1. Pd2NiAu (P4/mmm), (110) surface, 3.9 Å film: hybrid DFT (HSE06) (remark: doubtful: the cells may be in different spin or electronic states, so their differences needn't come from the stated change) electron work function 5.1 eV
2. RhSc2Zn (Fm-3m, no. 225), (110) surface plane, slab thickness = 9.2 Å: hybrid DFT (HSE06) calculated electronic band gap 0.0 eV
3. AuGaNi2, thin (100)-oriented layer, thickness ≈ 9 Å, indices referred to the ordered cell, Co substituted for the outermost Ni: optB88-vdW electron work function 4.4 eV
4. MgZn2P2, (11-20) film, about 8 Å thick (on the ordered crystal's own axes), with Cu for the outermost Zn: HISS+SOC (remark: doubtful: this k-mesh is coarse for a metal) electron work function 5.2 eV
5. Hf4N5 (I4/m), neutral N vacancy (4-fold site), 36-atom cell: DFT (r2SCAN) mean radial displacement of the defect's first coordination shell (positive outward) 0.203 Å, maximum change in position of a host atom 0.203 Å
6. Co2La6Ni (P-31m, no. 162): PET-OMat-S (machine-learned potential) atomic volume 31 A^3/atom
7. MgTi4O8 (F-43m), (001) surface, 4.2 Å film: BEEF-vdW DOS near EF (about ±0.2 eV) 0.493 states/eV per atom
8. Au2CaSr2 (P4/mbm, no. 127), tantalum-on-calcium substitution, 1 out of 6: DFT (r2SCAN) a-axis length 8.115 Å, c 4.559 Å, average distance from the impurity site to the 4 nearest atoms 2.798 Å, ΔV/V (per-atom volumes) -1.865 %
9. AlN6Sc5 (Cmmm, no. 65): hybrid DFT (HSE06) calculated width of the largest electronic gap close to EF 1.192 eV, calculated HOMO-LUMO energy gap ΔEHL 1.192 eV
10. Co3Ti, thin (0001)-oriented layer, about 8 Å thick, with manganese in place of the outermost titanium: BEEF-vdW electron work function 5.0 eV
11. Ag2NiZn5 (I4/mmm, no. 139), (100) surface plane, slab thickness = 4.0 Å: DFT (PBEsol) electron work function 4.2 eV
12. Ir2CoNi (I-4m2), (100) surface, 5.4 Å film: DFT (PBEsol) magnetic moment per atom 0.4 Bohr magnetons per atom